At the HSE06 ΔSCF on r2SCAN+rVV10 geometries level, a surface Hf atom (bonded to 7 O; 2.0 Å below the adsorbate-free surface's top heavy atom) beside intact adsorbed Hf(NEtMe)4 on hydroxylated monoclinic HfO2(-111), with 2.3 terminal OH, 2.3 bridging OH and 2.3 H2O per nm² (coverage 0.76 per nm²) (remark: its lab check passed, but had no case like this; at best metastable, as a reacted form is lower; a bond of the surface opens; less sure for a transition metal in a compound) shows a core-level Hf 4f7/2 binding-energy shift (relative to the substrate's own line) of 0.27 eV.